DFT results

When a neutral Cl vacancy in CdCl6CrTl (P312) (27-atom simulation cell) is calculated with r²SCAN, the average outward breathing displacement of the defect's nearest neighbours is 0.331 Å and the largest atomic shift in the host crystal is 0.691 Å.

We ran HSE06 on the Ag5Cu3 (100) surface (I4mm) (d_slab = 9.9 Å) and found that its calculated electronic band gap is 0.00 eV.

We ran rev-vdW-DF2 on Hf2N5Ti2V (R-3m) and found that its density of states within about 0.4 eV of the Fermi energy is 0.497 states/eV per atom.

When Fe5Ge3RuTi3 (Imm2) is calculated with HSE06, the atomic volume is 12.0 Å3/atom.

When TiNi4 (I4/m) is calculated with r2SCAN+rVV10, the atomic volume is 11.2 Å3/atom.

We ran r²SCAN on the D03 Fe3Ge (110) surface (d_slab = 6.0 Å) and found that its density of states within about 0.2 eV of the Fermi energy is 0.685 states/eV per atom, its spin polarisation of the electronic states near the Fermi level is -55.32 % and its largest on-site spin moment is 2.774 μB.

We ran r²SCAN on the AgMg3Y3Zn2 (10-10) surface (P-62m) (d_slab = 12.9 Å) and found that its mean NN distance is 2.879 Å, its film thickness t from the outermost nuclear positions is 11.57 Å and its separation of the closest pair of atoms is 2.783 Å.

When S4Sc3 (Cmmm) is calculated with BEEF-vdW, the bulk modulus B is 68 GPa.

When AsBeCs4P (R3m) is calculated with PBEsol, the ε(0) is 9.5.

We ran r2SCAN+SOC on HfZr5N6 (P-6m2) and found that its density of states within about 0.4 eV of the Fermi energy is 0.243 states/eV per atom.

When the InLaOSe2 (100) surface (P4/nmm) (d_slab = 4.1 Å) is calculated with PET-MAD-S 1.6 (machine-learned potential), the γ_surf is 0.39 J m-2.

We ran PET-OMat-S (machine-learned potential) on a neutral Al-on-Ga antisite defect (site 2 of 5) in AlGa7Sb8 (Pmm2) (32-atom supercell, referenced to the pure elements) and found that its ΔE_f is -0.01 eV.